Computed values

perovskite SrHfO3 with 2 Nd for Sr and 1 Sr vacancy in 8 formula units, lowest arrangement found, stress-free, space group Pm by r2SCAN+rVV10 (remark: not checked against measurements; 4f levels left out) => O character of the VBM 0.94, CBM Hf fraction 0.78, CBM Sr fraction 0.10, CBM O fraction 0.08
perovskite superlattice with BaTiO3 and BaZrO3 layered parallel to the (111) plane, 3 and 1 cation planes in turn, stress-free, space group Cm by r2SCAN+rVV10 (remark: not checked against measurements; functionals give different space groups) => O character of the VBM 0.99, CBM Ti fraction 0.85, CBM Zr fraction 0.07, CBM O fraction 0.05
Ruddlesden-Popper phase Sr5Ti4O13 with 1 Zr substituted for Ti in a cell of 2 formula units, stress-free, space group C2 by r2SCAN+rVV10 (remark: not checked against measurements) => O character of the VBM 0.98, CBM Ti fraction 0.95
a (111) superlattice of rock-salt MgO and ZnO, 2 and 1 cation planes in turn, stress-free, space group P-3m1 by r2SCAN+rVV10 (remark: not checked against measurements) => O character of the VBM 0.80, Zn character of the VBM 0.19, CBM O fraction 0.47, CBM Zn fraction 0.35, CBM Mg fraction 0.18